AlEt3 adsorbed on bare Ru(0001), undissociated, 0.99 molecules/nm² / vdW-DF2 (remark: partly dissociated, with a bond stretched by over 18%) / shortest Al(adsorbate)-Ru(surface) bond length 2.59 Å